DFT results

Within r²SCAN+rVV10, B3ON2F [Pnma] is found to have an E_f of -1.98 eV atom⁻¹.
AlIrTa2O8 [P2] was studied in HSE06, where its computed E_g (direct) equals 3.00 eV, its theoretical density equals 9.25 g/cm^3 and its decomposition energy (negative if stable) equals 72 meV per atom.
Within r2SCAN, the (0001) face of Ti8P9 [P63/mmc] is found to have an E_surf of 1.15 J/m2.
Within r2SCAN, NaCoGa6 [P4/mmm] is found to have a theoretical density of 5.90 g/cm^3, a cohesive energy (E_coh) of 2.98 eV atom⁻¹ and a total DOS at the Fermi energy of 0.359 per eV per atom.
Within r²SCAN+rVV10, Pt2TaS4 [C2/m] (remark: the magnetic order is undecided) is found to have a magnetization M of 0.14 μ_B/atom.
Ir2HgSe4 [Fd-3m] was studied in r2SCAN, where its computed bandgap equals 0.64 eV.
GaCH3Te [C2] was studied in r²SCAN+rVV10, where its theoretical density equals 3.74 g/cm^3, its decomposition energy (negative if stable) equals 17 meV per atom and its cohesive energy (E_coh) equals 3.65 eV atom⁻¹.
TiCs2Te3 [Cmcm] was studied in HSE06, where its computed bandgap equals 1.16 eV.